DFT results

yttrium borate [Cmcm] / derived from r2SCAN and from diffusion Monte Carlo on cohesion (with LDA's fixed nodes) / cohesive energy per volume by diffusion Monte Carlo 0.659 eV/Å³
Mg7Al22O40 [Cm] / derived from r2SCAN and from diffusion Monte Carlo on cohesion (with LDA's fixed nodes) / cohesive energy per volume by diffusion Monte Carlo 0.653 eV/Å³
olivine-type calcium thiosilicate / derived from r2SCAN and from diffusion Monte Carlo on cohesion (with LDA's fixed nodes) / cohesive energy per volume by diffusion Monte Carlo 0.192 eV/Å³